CaHgSn, (10-10) slab, about 8 Å thick, with silver in place of the outermost mercury
functional: HISS+SOC
calculated band-gap energy: 0.0 eV

ZrSHBr, Vac_{Zr}^0 defect in a sheet, 48-atom supercell
functional: HSE06
remark: doubtful
E_vac − E_VBM: 5.4 eV

Au3InSb2 (100) (I4/mmm), thickness t = 5.9 Å
functional: BEEF-vdW
remark: doubtful: it includes the strain energy of another functional's geometry
surface energy γ: 0.5 J m⁻²

Sr2Mg3GaSn4 (P-4m2), B_{i}^0 defect, 30-atom supercell
functional: PBEsol
electronic density of states near the Fermi level (within about 0.4 eV): 0.321 states/eV per atom

InGa4Al2N7 (Cm), Ga_{Al}^0 defect (site 1 of 2), 42-atom cell, μi = μi(pure element)
functional: PBEsol
remark: doubtful: it relaxed to a cell whose proportions differ from the given one's by over 8%
formation enthalpy: 1.7 eV

Rb3AuBr2 (Immm)
functional: BEEF-vdW
atomic volume: 46 Å³/atom

CaRh2Al2 (100) (P4/nmm), thickness t = 4.3 Å
functional: LDA
remark: doubtful: it includes the strain energy of another functional's geometry
surface energy γ: 1.6 J m⁻²

niobium nitride (P-62m), Vac_{Nb}^0 defect (3-fold site), 36-atom supercell
functional: PBEsol
electronic density of states near the Fermi level (within about 0.4 eV): 0.228 states/eV per atom

Ni2In3 (P-3m1), Na substituting for In (11-fold site), 1 in 27
functional: PBEsol
ΔE_sub: 1.1 eV

AgInSn (R3m), (11-20) surface, 6.7 Å film
functional: PBEsol
work function φ: 4.2 eV

Ga3PAs2 (100) (C2), thickness t = 5.9 Å
functional: LDA
remark: doubtful: it includes the strain energy of another functional's geometry
surface energy γ: 0.9 J m⁻²

Zr5AlPb2 (C2/c), Sn substituting for Al, 1 in 4
functional: PBEsol
ΔE_sub: -0.5 eV

Ru4FeIr4 (I4/mmm)
functional: HSE06
magnetic moment per atom: 0.2 μB per atom

Rb2LiCdF6 (Fm-3m)
functional: r2SCAN
E_f: -2.6 eV/atom

Y3RuNi2 (P4/mmm)
functional: SOGGA
electronic density of states near the Fermi level (within about 0.2 eV): 0.522 states/eV per atom

SrSnP2O8 (C2/m), Si_{P} defect, 1 of 6 replaced
functional: r2SCAN
net spin magnetisation per cell: 1 μB
maximum atom-resolved spin moment: 0.651 μB

Na3Ba3As2Bi, (10-10) slab, thickness ≈ 7 Å, indices referred to the ordered cell, Ca substituted for the outermost Ba
functional: LDA
E_vac − E_VBM: 3.2 eV

MgInSiN3 (Cc), Al_{Si} defect, 1 of 8 replaced
functional: PBEsol
remark: doubtful: the cell isn't fully relaxed
ΔE_sub: 2.2 eV

Ru4Co5 (I4/mmm)
functional: r2SCAN
electronic density of states near the Fermi level (within about 0.4 eV): 1.130 states/eV per atom
near-EF spin polarization: -21.15 %
maximum atom-resolved spin moment: 1.889 μB

NbRhCo4 (F-43m), N_{i}^0 defect, 24-atom supercell
functional: r2SCAN
maximum host-atom displacement: 0.379 angstrom

Hf3NbN4 (11-20) (R-3m), thickness t = 7.9 Å
functional: r2SCAN+rVV10
work function φ: 3.8 eV

Ru2Cl5Br (Amm2), Se substituting for Cl (site 1 of 3), 1 in 20
functional: r2SCAN+D3(BJ)
ΔE_sub: 1.0 eV

Li2BaGeO4 (I-42m), Ga_{Ge} defect, Ga doping level: 25%
functional: LMBJ
net spin magnetisation per cell: 1 μB
maximum atom-resolved spin moment: 0.245 μB

YSc4AlN6 (Cm), Y_{Sc}^0 defect (site 2 of 4), 24-atom supercell
functional: LDA
calculated E_gap (HOMO-LUMO): 0.089 eV

BaSr5O6 (C2/m)
functional: PBEsol
remark: doubtful
hole eff. mass (directional harmonic avg.): 1.086 m0

ScCoCuIn (F-43m)
functional: r2SCAN
remark: doubtful
magnetic moment per atom: 0.4 μB per atom

ordered K0.5Na0.5RuO3 (C2/c), Sr_{K} defect, 1 of 4 replaced
functional: r2SCAN
remark: not the ground state
calculated E_gap (HOMO-LUMO): 0.285 eV

LaFeSn3 (100) (I4mm), thickness t = 4.7 Å
functional: r2SCAN
calculated band-gap energy: 0.0 eV

V3WC4 (Fmm2)
functional: r2SCAN
electronic density of states near the Fermi level (within about 0.4 eV): 0.711 states/eV per atom

PbSnSTe (010) (Cm), thickness t = 10.7 Å
functional: HISS
calculated lowest direct bandgap: 1.153 eV

epsilon-FeSi-type nickel monosilicide (001), thickness t = 8.9 Å
functional: r2SCAN
electronic density of states near the Fermi level (within about 0.2 eV): 0.280 states/eV per atom

ZrTi3N (Pm-3m), Zr_{Ti}^0 defect, 40-atom supercell
functional: LDA
electronic density of states near the Fermi level (within about 0.4 eV): 0.971 states/eV per atom